First-principles data

In the lab, unstrained GeO2 (hexagonal, quartz type, P3121) shows a band gap of 6.6 eV.
Task: estimate the DFT-HSE06 result for α-quartz germanium dioxide (-2% strain applied along the [0001] axis).
Answer: calculated band gap 5.53 eV